Computed values

ordered Ga0.875Al0.125N in P3m1, no. 156, C_{N} (site 6 of 8), 12.5% C doping by GGA-PBEsol (remark: doubtful: the k-mesh, or the interpolation on it, may be too coarse) -> total spin moment ms of the cell 0.173 μB, highest spin magnetic moment among all atomic sites 0.100 μB
Ca3InGa, (001) film, about 8 Å thick ({110} on the underlying tetragonal axes), with Ba for the outermost Ca by HISS -> work function φ 2.41 eV
(010) NiPS surface in Pca21, no. 29, d_slab = 11.0 Å by LDA -> work function φ 5.14 eV
(010) BiMnCa2O6 surface in C2/m, no. 12, d_slab = 11.1 Å by r²SCAN (remark: not the ground state) -> work function φ 5.05 eV
(001) PbSr2 surface in Pnma, no. 62, d_slab = 20.2 Å by HSE06 (remark: doubtful: the gap is so narrow that the bands may be crossed or inverted) -> theoretical min. direct gap 0.123 eV
CdAlInO4 in Imma by HSE06 -> ρ 6.261 g/cc, avg. NN distance rNN 2.001 Å, cell length a 6.015 Å, cell length b 6.348 Å, lattice parameter c 8.841 Å, mean bond length at the In site for 6-fold coordination 2.156 Å
ordered Cd0.25Hg0.75Te in I-42m, no. 121, neutral V_{Hg} (site 1 of 2), supercell size: 32 atoms by BLYP -> theoretical gap between the highest occupied and lowest unoccupied levels 0.000 eV
Mo2ZrO8 in C2/m, no. 12 by optB86b-vdW -> theoretical widest band gap in the vicinity of the Fermi level 2.940 eV, theoretical gap between the highest occupied and lowest unoccupied levels 2.940 eV